{"compound": "gaseous SeMe(NHMe)", "system": "name: methyl(methylamido)selenium", "method": "B2GP-PLYP-D3(BJ)//ωB97X-D3(BJ)", "remark": "not checked against measurements", "vertical ionisation energy (VIE) [eV]": 8.45, "adiabatic IE [eV]": 7.46}